Computed values

r²SCAN run on NaLiTl (Cmcm) finished: calculated energy gap = 0.00 eV
HSE run on layered perovskite KSr2Nb3O10 finished: calculated energy gap = 2.92 eV
HSE run on BaInPbH (P3m1) finished: calculated energy gap = 0.15 eV
GGA-PBE run on LaMgRhIn4 (P4/mmm) finished: calculated energy gap = 0.00 eV
HSE run on Ba2CaTi3O9 (Cmm2) finished: calculated energy gap = 3.45 eV
HSE run on Be3Pt2Se5 (I-4m2) finished: calculated energy gap = 2.10 eV
HSE run on LiPSe2 (Cc) finished: calculated energy gap = 1.63 eV
HSE run on Cs2LiTl2Cl5 (I-4m2) finished: calculated energy gap = 4.68 eV